CaTi4O8 in R-3m was studied in vdW-DF (remark: doubtful: it includes the strain energy of another functional's geometry), where its ΔHf equals -3.2 eV/atom.
Within PBEsol, In4Al2P5As in Pmm2 (on the lattice of Ga4Al2P5As) is found to have a theoretical energy band gap of 1.1 eV.
Within PBE, VTaO4 in Cmmm (under biaxial strain of +1% in the (100) plane) is found to have a theoretical energy band gap of 0.0 eV.
Within HSE06, a sheet of CdMnCl4 (+1.2% biaxial strain in its plane) is found to have a maximum local spin moment of 4.562 Bohr magnetons.
ScGaN2 in P4/mmm (on the lattice of ScInN2) was studied in PBEsol (remark: doubtful), where its DOS near EF (about ±0.2 eV) equals 0.073 states/eV per atom.
Within WC, a free-standing 2D crystal of Mo2SSe3 (uniaxial strain εyy = -1%, y in-plane and ⊥ shortest lattice vector) is found to have a theoretical smallest valence-to-conduction band gap at the same k-point of 1.623 eV.
Experimentally, unstrained AlSb (zincblende, F-43m) has a hole mass of 0.4 m_e (300 K). Within PBEsol, aluminum antimonide (AlSb) (ε_biax = +3% in the (111) plane, all other strains zero) is found to have an orientationally averaged effective hole mass (harmonic average) of 0.148 m_0, a strain-induced change in total energy of 20.07 meV per atom and a half-trace of the in-plane stress tensor (compression negative) of 3.458 GPa.
Sc5Fe2In4 in Pbam was studied in PBE, where its maximum local spin moment equals 1.520 Bohr magnetons.